Calculated properties

According to r2SCAN+rVV10//rev-vdW-DF2, solid W(C6H6)2 (molecular crystal, space group Pa-3, 4 formula units per primitive cell, hypothetical packing copied from the Cr analogue) (remark: the same calculation in rev-vdW-DF2 missed its lab check on differences between like compounds; the crystal wasn't fully relaxed) has a static sublimation energy (no vibrations) of 108.1 kJ/mol and a sublimation enthalpy at 298 K of 103.2 kJ/mol.
According to r2SCAN-D4//rev-vdW-DF2, solid Pd(C8H8F6NO2)2 (C8H8F6NO2 has SMILES COCCN=C(C=C([O-])C(F)(F)F)C(F)(F)F) (molecular crystal in P$\bar{1}$ with Z = 2 in the primitive cell, ordered approximant of a disordered structure) (remark: the same calculation in rev-vdW-DF2 missed its lab check on differences between like compounds) has a static sublimation energy (no vibrations) of 134.6 kJ/mol, a sublimation enthalpy at 298 K (estimated as the static energy minus 2RT) of 129.7 kJ/mol and a D4 dispersion part of the static sublimation energy of 85.1 kJ/mol.
According to r2SCAN+rVV10//rev-vdW-DF2, the sublimation Cu2(iPr-guan)2(s) → Cu2(iPr-guan)2(g) (crystallizing as discrete molecules in C2221, with Z = 2 for the primitive cell) (remark: the same calculation in rev-vdW-DF2 missed its lab check on differences between like compounds) has a static sublimation energy (no vibrations) of 136.2 kJ/mol and a sublimation enthalpy at 298 K of 132.7 kJ/mol.
According to PBE0-D4//rev-vdW-DF2, solid Cu(C10H19N2)2 (C10H19N2 has SMILES C[N-]C(C)=CC(C)=NCC(C)C) (molecular crystal, space group C2/c, 2 formula units per primitive cell) (remark: the same calculation in rev-vdW-DF2 missed its lab check on differences between like compounds) has a static sublimation energy (no vibrations) of 114.8 kJ/mol, a sublimation enthalpy at 298 K (estimated as the static energy minus 2RT) of 109.8 kJ/mol and a D4 dispersion part of the static sublimation energy of 133.7 kJ/mol.
At the rev-vdW-DF2 level, solid Sn(tBu)2(S2CNMe2)Cl (molecular crystal in P21/c with Z = 4 in the primitive cell, ordered approximant of a disordered structure) (remark: this method missed its lab check on differences between like compounds; this functional's sublimation energies depend on the pseudopotentials) shows a static sublimation energy (no vibrations) of 136.4 kJ/mol, a sublimation enthalpy at 298 K (estimated as the static energy minus 2RT) of 131.4 kJ/mol, an energy to separate the crystal into unrelaxed molecules of 141.6 kJ/mol and an energy change of a free molecule on relaxing from its shape in the crystal of -5.3 kJ/mol.
At the rev-vdW-DF2 level, the solid-to-gas conversion of 1/2 Re$_{2}$(CO)$_{10}$ into ReC$_{5}$O$_{5}$ (molecular crystal, SG C2/c, 2 f.u./primitive cell) (remark: this method missed its lab check on differences between like compounds; this functional's sublimation energies depend on the pseudopotentials) shows a static sublimation energy (no vibrations) of 158.0 kJ/mol and a sublimation enthalpy at 298 K of 152.0 kJ/mol.
According to r2SCAN-D4//rev-vdW-DF2, solid Zr(C15H39N4Si3)(NHtBu) (C15H39N4Si3 has SMILES C[Si](C)(C)[N-]CCN(CC[N-][Si](C)(C)C)CC[N-][Si](C)(C)C) (molecular crystal, space group Cc, 2 formula units per primitive cell, an ordered model of a disordered crystal) (remark: the same calculation in rev-vdW-DF2 missed its lab check on differences between like compounds) has a static sublimation energy (no vibrations) of 118.0 kJ/mol, a sublimation enthalpy at 298 K (estimated as the static energy minus 2RT) of 113.1 kJ/mol and a D4 dispersion part of the static sublimation energy of 92.8 kJ/mol.
According to r2SCAN+rVV10//rev-vdW-DF2, solid Sc(C5H5)3 (molecular crystal, space group P212121, 4 formula units per primitive cell, hypothetical packing copied from the Yb analogue) (remark: the same calculation in rev-vdW-DF2 missed its lab check on differences between like compounds) has a static sublimation energy (no vibrations) of 123.3 kJ/mol and a sublimation enthalpy at 298 K of 117.8 kJ/mol.
At the rev-vdW-DF2 level, solid Ce(C5HMe4)3 (C5HMe4 has SMILES Cc1c(C)c(C)[cH-]c1C) (molecular crystal, SG R$\bar{3}$, 2 f.u./primitive cell) (remark: this method missed its lab check on differences between like compounds; this functional's sublimation energies depend on the pseudopotentials) shows a static sublimation energy (no vibrations) of 154.3 kJ/mol, a sublimation enthalpy at 298 K of 150.2 kJ/mol, an energy to separate the crystal into unrelaxed molecules of 158.0 kJ/mol and an energy change of a free molecule on relaxing from its shape in the crystal of -3.7 kJ/mol.
According to rev-vdW-DF2, the sublimation 1/2 Zn2(C6H10NS2)4(s) → ZnC12H20N2S4(g) (C6H10NS2 has SMILES S=C([S-])N1CCCCC1) (molecular crystal, space group P$\bar{1}$, Z = 1 in the primitive cell) (remark: this method missed its lab check on differences between like compounds; this functional's sublimation energies depend on the pseudopotentials) has a static sublimation energy (no vibrations) of 171.7 kJ/mol and a sublimation enthalpy at 298 K (estimated as the static energy minus 2RT) of 166.7 kJ/mol.
At the r2SCAN-D4//rev-vdW-DF2 level, solid Ti(C7H7)(C5H5) (C7H7 has SMILES C1=CC=C[CH-]C=C1) (molecular crystal, space group Pnma, 4 formula units per primitive cell, hypothetical packing copied from the Zr analogue) (remark: the same calculation in rev-vdW-DF2 missed its lab check on differences between like compounds) shows a static sublimation energy (no vibrations) of 92.1 kJ/mol, a sublimation enthalpy at 298 K of 86.1 kJ/mol and a D4 dispersion part of the static sublimation energy of 52.1 kJ/mol.
According to r2SCAN+rVV10//rev-vdW-DF2, the sublimation 1/2 Mo2(iPr-amd)2(OAc)2(s) → MoC10H20N2O2(g) (molecular crystal, space group P$\bar{1}$, Z = 1 in the primitive cell) (remark: the same calculation in rev-vdW-DF2 missed its lab check on differences between like compounds) has a static sublimation energy (no vibrations) of 364.8 kJ/mol and a sublimation enthalpy at 298 K (estimated as the static energy minus 2RT) of 359.8 kJ/mol.
At the r2SCAN-D4//rev-vdW-DF2 level, Al(C$_{4}$H$_{10}$O)Cl$_{3}$ in the solid state (where C$_{4}$H$_{10}$O has the SMILES string CCOCC) (molecular crystal, SG P21/c, 4 f.u./primitive cell) (remark: the same calculation in rev-vdW-DF2 missed its lab check on differences between like compounds) shows a static sublimation energy (no vibrations) of 90.3 kJ/mol, a sublimation enthalpy at 298 K of 86.2 kJ/mol and a D4 dispersion part of the static sublimation energy of 39.6 kJ/mol.
According to PBE0-D4//rev-vdW-DF2, solid Al(C4H14BN2)2H (C4H14BN2 has SMILES CN(C)[BH2-]N(C)C) (molecular crystal, space group Pnn2, 2 formula units per primitive cell, an ordered model of a disordered crystal) (remark: the same calculation in rev-vdW-DF2 missed its lab check on differences between like compounds) has a static sublimation energy (no vibrations) of 93.1 kJ/mol, a sublimation enthalpy at 298 K of 89.6 kJ/mol and a D4 dispersion part of the static sublimation energy of 87.1 kJ/mol.
According to PBE0-D4//rev-vdW-DF2, solid Mo(C8H12Ge)(CO)3 (C8H12Ge has SMILES [CH2-][Ge]([CH3])([CH3])[c]1cc[cH-]c1) (molecular crystal, SG P$\bar{1}$, 4 f.u./primitive cell) (remark: the same calculation in rev-vdW-DF2 missed its lab check on differences between like compounds) has a static sublimation energy (no vibrations) of 93.6 kJ/mol, a sublimation enthalpy at 298 K (estimated as the static energy minus 2RT) of 88.6 kJ/mol and a D4 dispersion part of the static sublimation energy of 102.3 kJ/mol.
At the r2SCAN-D4//rev-vdW-DF2 level, solid Sc(iPr-guan)3 (molecular crystal, space group P-1, 2 formula units per primitive cell) (remark: the same calculation in rev-vdW-DF2 missed its lab check on differences between like compounds) shows a static sublimation energy (no vibrations) of 132.7 kJ/mol, a sublimation enthalpy at 298 K of 129.4 kJ/mol and a D4 dispersion part of the static sublimation energy of 98.4 kJ/mol.
According to rev-vdW-DF2, solid Al(C5H7O3)3 (C5H7O3 has SMILES COC(=O)C=C(C)[O-]) (molecular crystal, space group P-1, 2 formula units per primitive cell) (remark: this method missed its lab check on differences between like compounds; this functional's sublimation energies depend on the pseudopotentials) has a static sublimation energy (no vibrations) of 144.1 kJ/mol, a sublimation enthalpy at 298 K of 139.2 kJ/mol, an energy to separate the crystal into unrelaxed molecules of 150.9 kJ/mol and an energy change of a free molecule on relaxing from its shape in the crystal of -6.8 kJ/mol.
According to r2SCAN-D4//rev-vdW-DF2, solid Si3O2Cl8 (SMILES Cl[Si](Cl)(Cl)O[Si](Cl)(Cl)O[Si](Cl)(Cl)Cl) (molecular crystal, space group Pnma, 4 formula units per primitive cell) (remark: the same calculation in rev-vdW-DF2 missed its lab check on differences between like compounds) has a static sublimation energy (no vibrations) of 86.0 kJ/mol, a sublimation enthalpy at 298 K of 81.1 kJ/mol and a D4 dispersion part of the static sublimation energy of 61.2 kJ/mol.
According to r2SCAN-D4//rev-vdW-DF2, solid Co(iPr-amd)2 (molecular crystal in C2/c with Z = 2 in the primitive cell, ordered approximant of a disordered structure) (remark: the same calculation in rev-vdW-DF2 missed its lab check on differences between like compounds) has a static sublimation energy (no vibrations) of 108.6 kJ/mol, a sublimation enthalpy at 298 K of 104.6 kJ/mol and a D4 dispersion part of the static sublimation energy of 77.3 kJ/mol.
According to r2SCAN-D4//rev-vdW-DF2, solid Al(C11H20N2)(Me)3 (C11H20N2 has SMILES CC(C)(C)n1[c-][n+](C(C)(C)C)cc1) (molecular crystal, space group P21/c, 4 formula units per primitive cell) (remark: the same calculation in rev-vdW-DF2 missed its lab check on differences between like compounds) has a static sublimation energy (no vibrations) of 111.6 kJ/mol, a sublimation enthalpy at 298 K (estimated as the static energy minus 2RT) of 106.7 kJ/mol and a D4 dispersion part of the static sublimation energy of 66.8 kJ/mol.
At the rev-vdW-DF2 level, the sublimation 1/2 Ga2(C7H10F6NO2)2(Me)4(s) → GaC9F6H16NO2(g) (C7H10F6NO2 has SMILES COCCNCC([O-])(C(F)(F)F)C(F)(F)F) (molecular crystal, space group P21/c, Z = 2 in the primitive cell, hypothetical structure based on the In analogue) (remark: this method missed its lab check on differences between like compounds; the molecule's bonds changed as the crystal relaxed, so its structure may be wrong; the molecule's bonding changes as it leaves the crystal; this functional's sublimation energies depend on the pseudopotentials) shows a static sublimation energy (no vibrations) of 111.3 kJ/mol and a sublimation enthalpy at 298 K (estimated as the static energy minus 2RT) of 106.3 kJ/mol.
At the rev-vdW-DF2 level, solid Al(C9H15N2)(Me)2 (C9H15N2 has SMILES CC(C)(C)NCc1ccc[n-]1) (molecular crystal, SG P21/c, 4 f.u./primitive cell) (remark: this method missed its lab check on differences between like compounds; this functional's sublimation energies depend on the pseudopotentials) shows a static sublimation energy (no vibrations) of 118.4 kJ/mol, a sublimation enthalpy at 298 K (estimated as the static energy minus 2RT) of 113.5 kJ/mol, an energy to separate the crystal into unrelaxed molecules of 129.3 kJ/mol and an energy change of a free molecule on relaxing from its shape in the crystal of -10.9 kJ/mol.
According to rev-vdW-DF2, solid Hf(C11H19O4)2(NEt2)2 (C11H19O4 has SMILES CC(C)(C)OC(=O)C=C([O-])OC(C)(C)C) (molecular crystal in P$\bar{1}$ with Z = 4 in the primitive cell, ordered approximant of a disordered structure) (remark: this method missed its lab check on differences between like compounds; this functional's sublimation energies depend on the pseudopotentials) has a static sublimation energy (no vibrations) of 172.0 kJ/mol, a sublimation enthalpy at 298 K (estimated as the static energy minus 2RT) of 167.0 kJ/mol, an energy to separate the crystal into unrelaxed molecules of 173.6 kJ/mol and an energy change of a free molecule on relaxing from its shape in the crystal of -1.7 kJ/mol.
At the r2SCAN-D4//rev-vdW-DF2 level, solid Ru(C14H16) (C14H16 has SMILES CC(CCc1ccc[cH-]1)c1ccc[cH-]1) (molecular crystal, space group P21/c, Z = 4 in the primitive cell, hypothetical structure based on the Fe analogue) (remark: the same calculation in rev-vdW-DF2 missed its lab check on differences between like compounds) shows a static sublimation energy (no vibrations) of 95.8 kJ/mol, a sublimation enthalpy at 298 K (estimated as the static energy minus 2RT) of 90.9 kJ/mol and a D4 dispersion part of the static sublimation energy of 60.5 kJ/mol.
According to PBE0-D4//rev-vdW-DF2, the sublimation Al2(dmae)2(Me)4(s) → Al2(dmae)2(Me)4(g) (molecular crystal, space group Pccn, 4 formula units per primitive cell, hypothetical packing copied from the In analogue) (remark: the same calculation in rev-vdW-DF2 missed its lab check on differences between like compounds) has a static sublimation energy (no vibrations) of 105.1 kJ/mol, a sublimation enthalpy at 298 K of 100.4 kJ/mol and a D4 dispersion part of the static sublimation energy of 107.7 kJ/mol.
According to PBE0-D4//rev-vdW-DF2, solid Mo(C8H10)(CO)3 (C8H10 has SMILES Cc1cccc(C)c1) (molecular crystal, space group P21/m, Z = 2 in the primitive cell, hypothetical structure based on the Cr analogue) (remark: the same calculation in rev-vdW-DF2 missed its lab check on differences between like compounds) has a static sublimation energy (no vibrations) of 104.8 kJ/mol, a sublimation enthalpy at 298 K of 98.9 kJ/mol and a D4 dispersion part of the static sublimation energy of 88.5 kJ/mol.
At the r2SCAN+rVV10//rev-vdW-DF2 level, solid Sr(C5Me5)2(thf)2 (molecular crystal, SG C2/c, 4 f.u./primitive cell) (remark: the same calculation in rev-vdW-DF2 missed its lab check on differences between like compounds) shows a static sublimation energy (no vibrations) of 188.6 kJ/mol and a sublimation enthalpy at 298 K (estimated as the static energy minus 2RT) of 183.6 kJ/mol.
According to r2SCAN-D4//rev-vdW-DF2, solid Co(C6H12N3S2)3 (C6H12N3S2 has SMILES CN(C)C(=S)N=C([S-])N(C)C) (molecular crystal, space group Pca21, 4 formula units per primitive cell) (remark: the same calculation in rev-vdW-DF2 missed its lab check on differences between like compounds) has a static sublimation energy (no vibrations) of 219.0 kJ/mol, a sublimation enthalpy at 298 K of 211.9 kJ/mol and a D4 dispersion part of the static sublimation energy of 126.0 kJ/mol.
According to PBE0-D4//rev-vdW-DF2, the sublimation 1/2 Al2(C4H7O2)2(Et)4(s) → AlC8H17O2(g) (C4H7O2 has SMILES CC(=O)C(C)[O-]) (molecular crystal in P$\bar{1}$ with Z = 2 in the primitive cell, ordered approximant of a disordered structure) (remark: the same calculation in rev-vdW-DF2 missed its lab check on differences between like compounds) has a static sublimation energy (no vibrations) of 136.0 kJ/mol and a sublimation enthalpy at 298 K (estimated as the static energy minus 2RT) of 131.0 kJ/mol.
According to r2SCAN+rVV10//rev-vdW-DF2, the sublimation Ga2(C2H7N2)2H4(s) → Ga2(C2H7N2)2H4(g) (C2H7N2 has SMILES CN(C)[NH-]) (molecular crystal, space group Cc, 2 formula units per primitive cell) (remark: the same calculation in rev-vdW-DF2 missed its lab check on differences between like compounds) has a static sublimation energy (no vibrations) of 103.9 kJ/mol and a sublimation enthalpy at 298 K of 98.4 kJ/mol.
According to PBE0-D4//rev-vdW-DF2, the sublimation 1/2 Zn2(C7H14NS2)4(s) → ZnC14H28N2S4(g) (C7H14NS2 has SMILES CCCCCCNC(=S)[S-]) (molecular crystal, space group P$\bar{1}$, Z = 1 in the primitive cell) (remark: the same calculation in rev-vdW-DF2 missed its lab check on differences between like compounds) has a static sublimation energy (no vibrations) of 204.4 kJ/mol and a sublimation enthalpy at 298 K (estimated as the static energy minus 2RT) of 199.5 kJ/mol.
According to r2SCAN+rVV10//rev-vdW-DF2, the sublimation Ti2(C6H18N4Si)2(NMe2)4(s) → Ti2(C6H18N4Si)2(NMe2)4(g) (C6H18N4Si has SMILES CN(C)[Si]([N-2])(N(C)C)N(C)C) (molecular crystal, space group P$\bar{1}$, Z = 1 in the primitive cell) (remark: the same calculation in rev-vdW-DF2 missed its lab check on differences between like compounds) has a static sublimation energy (no vibrations) of 178.7 kJ/mol and a sublimation enthalpy at 298 K of 175.9 kJ/mol.